Simulation summary

SiCl4 on aminated m-HfO2(001) (3.8 bridging NH2 and 3.8 bridging OH per nm²), coverage 0.95 per nm², intact by RPA+rSE@PBEsol//r²SCAN+rVV10 (remark: not checked against measurements; the surface is metastable, as it has a lower form) -> adsorption energy (negative if bound) -1.35 eV
phenol adsorbed on α-quartz SiO2(0001) with 9.7 geminal silanols per nm², coverage 0.70 per nm², intact by HSE06-D3//r²SCAN+rVV10 (remark: the same calculation in r2SCAN+rVV10 missed its lab check) -> adsorption energy (negative if bound) -0.71 eV